First-principles data

magnesium rhodium germanide Mg₂Rh₅Ge (No. 55); DFT (r2SCAN); reflectance (450 nm) 61 %; reflectance (550 nm) 60 %; reflectance (633 nm) 62 %; reflectance (650 nm) 62 %
intermetallic Y₂Pd₃AuAl₄ (No. 115); DFT (r2SCAN); mean Bader basin volume (Y) 16.3 Å³; mean Bader basin volume (Pd) 29.7 Å³; mean Bader basin volume (Au) 28.4 Å³; mean Bader basin volume (Al) 9.2 Å³
intermetallic La₄ZnIn₃ (No. 123); DFT (r2SCAN); unscreened plasma energy of free electrons 3.12 eV; least unscreened plasma energy over polarisations 3.03 eV; lowest plasmon 11.61 eV; plasmonic quality −ε1/ε2 at 633 nm 0.05; sunlight absorbed by an opaque piece 40 %; daylight through a 10 nm film 19 %
NaTl2Br3 (Immm); r2SCAN+rVV10; mean Bader basin volume (Na) 10.1 Å³; mean Bader basin volume (Tl) 32.1 Å³; mean Bader basin volume (Br) 40.0 Å³
calcium tantalum vanadium oxide Ca₂TaVO₆ (No. 14); r2SCAN+U; sizes of spin moments (with spin-orbit coupling, V) 1.49 μB
intermetallic PrV₂Al₂₀ (No. 227); DFT (r2SCAN); reflectance (450 nm) 63 %; reflectance (550 nm) 67 %; reflectance (633 nm) 68 %; reflectance (650 nm) 70 %
GaSbF6 (C2/m); DFT (r2SCAN); mean Bader charge (Ga) 2.22 e; mean Bader charge (Sb) 2.36 e; mean Bader charge (F) -0.76 e
Ca2MgAsP (Cmc21); DFT (r2SCAN); elastic constant (C44) 30.9 GPa; elastic constant (C55) 42.4 GPa; elastic constant (C66) 38.2 GPa
intermetallic Ca₂Mg₃Sn₄ (No. 64); DFT (r2SCAN); interband ε2 (3 eV) 14; interband ε2 (5 eV) 4.8
intermetallic Sr₄Cu₂Au₅ (No. 10); DFT (r2SCAN); volume 25.1 Å³ per atom
intermetallic Mg₂In₃Bi₄ (No. 12); r2SCAN+rVV10; width of hyperbolic range 0.00 eV; mean interband ε2 from 800 to 2500 nm 51
C5H4Br2CuN (P21/c); r2SCAN + spin-orbit coupling; valence spin splitting 0.00 meV; valence spin splitting coefficient α 0.00 eV Å; conduction spin splitting 0.00 meV; conduction spin splitting coefficient α 0.00 eV Å